| compound | case | method | remark | result |
|---|---|---|---|---|
| substrate-free Hf0.5Zr0.5O2 film 5 cation layers thick, cut parallel to the (101) plane of the tetragonal P42/nmc crystal | indices in the a, b, c = 3.6, 3.6, 5.2 Å setting, Hf/Zr alternating plane by plane, after adsorption of 1 HF per side per 45 Å² cell | PBEsol on r²SCAN+rVV10 geometries | not checked against measurements; sensitive to the arrangement of H | abs(E_vac(top face) − E_vac(bottom face)) 0.08 eV |
| Ir(EtCp)(CO)2 adsorbed on Ir(111) | - | r²SCAN+rVV10//rev-vdW-DF2 | the same calculation in rev-vdW-DF2 missed its lab check on binding energies | Gibbs adsorption energy within the harmonic approximation at 200 °C and 10 Pa -2.74 eV; Gibbs adsorption energy within the harmonic approximation at 300 °C and 10 Pa -2.42 eV; Gibbs adsorption energy within the harmonic approximation at 400 °C and 10 Pa -2.11 eV |